Calculated properties

[DFT-LDA] ordered Mg0.5Zn0.5O(11-20) (P3m1), film thickness 9.9 Å: valence band maximum below the vacuum level = 6.0 eV
[HSEsol] CdGeN2, (11-20) film, about 8 Å thick (on the ordered crystal's own axes), with Hg for the outermost Cd: valence band maximum below the vacuum level = 6.0 eV
[GGA-PBE] β-NaFeO2-type MgSiN2(100), film thickness 5.3 Å: valence band maximum below the vacuum level = 4.8 eV
[GGA-PBEsol] Sc2O3(0001) (R-3c), film thickness 7.1 Å: valence band maximum below the vacuum level = 8.4 eV
[GGA-PBEsol] wurtzite GaAs (P63mc), (11-20) surface, 6.0 Å film: valence band maximum below the vacuum level = 5.3 eV; vs observed: GaAs (phase not stated): ionisation energy = 5.47 eV (photothreshold)
[revPBE] α-Ga2O3 (R-3c), (0001) surface, 9.0 Å film: valence band maximum below the vacuum level = 6.8 eV
[revPBE+D3(BJ)] CdCl2 (R-3m), two-dimensional crystal, 5-layer-thick film: valence band maximum below the vacuum level = 7.9 eV
[DFT-LDA] ordered Hg0.8Zn0.2Te(11-20) (R3m), film thickness 9.1 Å: valence band maximum below the vacuum level = 5.2 eV
[GGA-PBE] alpha-cristobalite GeO2(001), film thickness 11.0 Å: valence band maximum below the vacuum level = 8.1 eV
[HSE06@PBE] InTe (R3m), sheet, 2 layers: valence band maximum below the vacuum level = 5.3 eV
[r²SCAN] antifluorite Na2Se (Fm-3m), (110) surface, 14.5 Å film: valence band maximum below the vacuum level = 4.8 eV
[GGA-PBE] MgInAlO4(11-20) (R3m), film thickness 6.6 Å: valence band maximum below the vacuum level = 6.0 eV
[DFT-LDA] ordered In0.5Ga0.5Sb(11-20) (P3m1), film thickness 8.9 Å: valence band maximum below the vacuum level = 4.9 eV
[PW91] ordered Ba3Si0.5Ge0.5I2(010) (Fdd2), film thickness 10.7 Å: valence band maximum below the vacuum level = 2.0 eV
[GGA-PBEsol] ordered In0.25Ga0.75P0.5As0.5(010) (Cm), film thickness 8.0 Å: valence band maximum below the vacuum level = 5.1 eV
[GGA-PBE] ilmenite ZnSnO3(10-11), film thickness 8.8 Å: valence band maximum below the vacuum level = 6.8 eV
[HSE06@PBE] InY2AlN4 (P3m1), (11-20) surface, 7.2 Å film: valence band maximum below the vacuum level = 4.5 eV
[PBE+D3] α-quartz SiO2(0001), film thickness 9.1 Å: valence band maximum below the vacuum level = 8.3 eV; vs observed: SiO2 (amorphous): ionisation energy = 9.4 eV
[rVV10] ordered In0.25Ga0.25Al0.5N(100) (I-4), film thickness 11.5 Å: valence band maximum below the vacuum level = 5.0 eV
[rev-vdW-DF2] O1-NiO2, two-dimensional crystal, 3-layer-thick film: valence band maximum below the vacuum level = 8.2 eV
[HSE06@PBE] In2AlN3(100) (Cmc21), film thickness 10.2 Å: valence band maximum below the vacuum level = 6.0 eV
[GGA-PBEsol] NaBH4(001) (P42/nmc), film thickness 5.8 Å: valence band maximum below the vacuum level = 6.8 eV
[DFT-LDA] ordered In0.5Ga0.5Se (R3m), two-dimensional crystal, 2-layer-thick film (remark: doubtful): valence band maximum below the vacuum level = 5.8 eV
[RPBE] Cd2ZnTe3(110) (Cmc21), film thickness 4.4 Å: valence band maximum below the vacuum level = 5.4 eV